First-principles data

Within r2SCAN+U and HSE06, NiV2O6 (nickel metavanadate) [C2/m] is found to have a high-frequency dielectric constant ε_∞ of 5.00, an ionic dielectric constant of 7.83, an index of refraction (n) of 2.24, an optical anisotropy Δn of 0.217, a reflectance in the transparent region below the gap of 0.146 and an electronic polarizability α_e of 13.6 Å³ per formula unit. BiInF6 [R-3] was studied in DFT-HSE06, where its high-frequency dielectric constant ε_∞ equals 2.40, its index of refraction (n) equals 1.55, its optical anisotropy Δn equals 0.028, its reflectance in the transparent region below the gap equals 0.046 and its electronic polarizability α_e equals 10.3 Å³ per formula unit. Within DFT-HSE06, RbAlF4 (rubidium tetrafluoroaluminate) [P4/mbm] is found to have a high-frequency dielectric constant ε_∞ of 1.99, an index of refraction (n) of 1.41, an optical anisotropy Δn of 0.012, a reflectance in the transparent region below the gap of 0.029 and an electronic polarizability α_e of 4.88 Å³ per formula unit. Zn3Sr2As2O2 [I4/mmm] was studied in DFT-HSE06, where its high-frequency dielectric constant ε_∞ equals 7.66, its index of refraction (n) equals 2.77, its optical anisotropy Δn equals 0.239, its reflectance in the transparent region below the gap equals 0.220 and its electronic polarizability α_e equals 26.0 Å³ per formula unit. Within DFT-HSE06, Gd(SO4)F (gadolinium fluoride sulfate) [Pnma] is found to have a high-frequency dielectric constant ε_∞ of 2.63, an index of refraction (n) of 1.62, an optical anisotropy Δn of 0.044, a reflectance in the transparent region below the gap of 0.056 and an electronic polarizability α_e of 8.04 Å³ per formula unit. Within DFT-HSE06, Hf3Ba2S8 [C2/m] is found to have a high-frequency dielectric constant ε_∞ of 5.32, an index of refraction (n) of 2.31, an optical anisotropy Δn of 0.226, a reflectance in the transparent region below the gap of 0.156 and an electronic polarizability α_e of 49.2 Å³ per formula unit. Ba2CaMgAl2F14 [C2/c] was studied in DFT-r2SCAN, where its high-frequency dielectric constant ε_∞ equals 2.19, its ionic dielectric constant equals 6.76, its index of refraction (n) equals 1.48, its optical anisotropy Δn equals 0.003, its reflectance in the transparent region below the gap equals 0.037 and its electronic polarizability α_e equals 17.4 Å³ per formula unit. Experiment gives it a refractive index of 1.442 (usovite, at 589 nm, middle principal value). MnLaF5 [C2/c] was studied in DFT-HSE06, where its high-frequency dielectric constant ε_∞ equals 2.13, its index of refraction (n) equals 1.46, its optical anisotropy Δn equals 0.019, its reflectance in the transparent region below the gap equals 0.035 and its electronic polarizability α_e equals 7.92 Å³ per formula unit. Within DFT-HSE06, TiHf2S6 [C2/m] is found to have a high-frequency dielectric constant ε_∞ of 8.13, an index of refraction (n) of 2.85, an optical anisotropy Δn of 0.880, a reflectance in the transparent region below the gap of 0.231 and an electronic polarizability α_e of 32.4 Å³ per formula unit. Within DFT-HSE06, BiMg2O6P [Pnma] is found to have a high-frequency dielectric constant ε_∞ of 3.21, an index of refraction (n) of 1.79, an optical anisotropy Δn of 0.126, a reflectance in the transparent region below the gap of 0.081 and an electronic polarizability α_e of 12.5 Å³ per formula unit. Within r2SCAN and r2SCAN+rVV10, CaSO4·2H2O gypsum (remark: has imaginary modes) is found to have a high-frequency dielectric constant ε_∞ of 2.41, an index of refraction (n) of 1.55, an optical anisotropy Δn of 0.015, a reflectance in the transparent region below the gap of 0.047, an electronic polarizability α_e of 9.14 Å³ per formula unit and a largest ω_LO among the polar modes of 3715 1/cm. In the lab, it shows a refractive index of 1.52 (gypsum, at 589 nm, mean index) and a size of the birefringence of 0.01 (gypsum, single crystal, average value for the natural mineral). Te2O5 [P21] was studied in DFT-HSE06, where its high-frequency dielectric constant ε_∞ equals 4.04, its index of refraction (n) equals 2.01, its optical anisotropy Δn equals 0.251, its reflectance in the transparent region below the gap equals 0.113 and its electronic polarizability α_e equals 12.0 Å³ per formula unit.